At the optB88-vdW level, AgCd2RhMg4 [R-3m, no. 166] shows an average DOS within approximately ±0.2 eV of the Fermi level of 0.344 states/eV per atom.
At the GGA-PBEsol level, Al3In2NSb4 [R3m, no. 160] shows an E_f of 0.07 eV atom⁻¹.
According to GGA-PBEsol, Au2AlGaSSe3 [P1] (remark: without LO-TO splitting) has a highest-frequency Γ mode without LO–TO splitting of 392 cm⁻¹.
According to HSEsol, L12 Pd3Ti (-3% biaxial strain in the (111) plane, other dimensions held) has an average DOS within approximately ±0.2 eV of the Fermi level of 0.231 states/eV per atom and a mean Fermi speed of 4.086 10⁵ m/s.
According to mBEEF, Bi8Te3 [R-3m] (-1% biaxial strain in the (0001) plane) has a volume of 34.2 Å³/atom.
At the GGA-PBEsol level, In2O6BrCl [R3m, no. 160] shows a volume of 17.4 Å³/atom.
According to GGA-PBEsol, K2CAs2 [C2/m, no. 12] (remark: doubtful) has an electron effective mass of 1.19 m_e.
At the B3LYP level, NiLuLiSi [F-43m, no. 216] shows a longitudinal wave velocity of the polycrystalline aggregate of 4.635 km s⁻¹, a polycrystalline shear wave velocity of 2.516 km s⁻¹ and an elastic Debye temperature θ_D of 341.0 K.
According to optB88-vdW, IrNa4S4 [C2/m, no. 12] (remark: not the ground state) has an average DOS within approximately ±0.2 eV of the Fermi level of 0.571 states/eV per atom, a spin polarization around the Fermi energy of -34.24 % and a largest local spin magnetic moment μ_spin of 1.213 Bohr magnetons.
According to BLYP+SOC, D8m V5Si3 has an average DOS within approximately ±0.4 eV of the Fermi level of 0.778 states/eV per atom.
According to r²SCAN, Pt7Mo6 [R-3m, no. 166] has an average DOS within approximately ±0.4 eV of the Fermi level of 0.828 states/eV per atom.
At the GW (G0W0@r2SCAN) level, SnSb2Te4 [R-3m, no. 166] (+1.5% uniaxial strain along [1-100], other dimensions held) shows a calculated bandgap of 0.44 eV.
At the r²SCAN level, Cr3Ti2Sc [P4/mmm, no. 123] (+3.6% biaxial strain in the (001) plane) (remark: doubtful) shows an average DOS within approximately ±0.4 eV of the Fermi level of 0.767 states/eV per atom, a spin polarization around the Fermi energy of -43.24 % and a largest local spin magnetic moment μ_spin of 3.528 Bohr magnetons.
When unstrained AlFe3 (D03, Fm-3m) is measured, the ordered moment is 1.46 μB (for Fe, Fe1 site). When unstrained AlFe3 (Fm-3m) is measured, the magnetic anisotropy constant is -0.008 MJ/m³ (298 K, annealed, fully ordered, 13.9 wt% Al). According to DFT-LDA, AlFe3 [Fm-3m, no. 225] (+2% biaxial strain in the (111) plane) has an average DOS within approximately ±0.2 eV of the Fermi level of 1.102 states/eV per atom, a mean Fermi speed of 1.936 10⁵ m/s, a spin polarization around the Fermi energy of 0.44 %, a largest local spin magnetic moment μ_spin of 2.216 Bohr magnetons, a spin-orbit-induced magnetic anisotropy energy (positive for an easy axis) of -0.011 meV atom⁻¹ and a magnetocrystalline anisotropy energy per unit volume (positive values favor an easy axis) of -0.166 MJ/m³.
At the r²SCAN level, Ru2Cu3Ti5 [P3m1, no. 156] (on the lattice of Ti5Cu3Al2) shows an average nearest-neighbor distance of 2.649 angstrom and a mean Ru-site bond distance (CN = 12) of 2.729 angstrom.
At the GAM level, Cu2Mo5Ru [P-6m2, no. 187] (remark: doubtful: it includes the strain energy of another functional's geometry) shows an E_f of 0.47 eV atom⁻¹.